Computed values

formula  symmetry  case  method  remark  result
MnFe2PtNi2 (110)  P4mm  5.6 Å slab  HSE06  not the ground state  calculated band gap 0.00 eV
Ti5Mo3 (110)  P4/mmm  9.0 Å slab  HSE06  -  density of states within about 0.2 eV of the Fermi energy 0.904 states/eV per atom
NaCl-type GaTe (001)  -  11.6 Å slab  PBEsol  -  density of states within about 0.2 eV of the Fermi energy 0.374 states/eV per atom
Fe2Co3Pt3Ni4  P-1  -  r2SCAN  -  net magnetic moment μ 1.32 μB per atom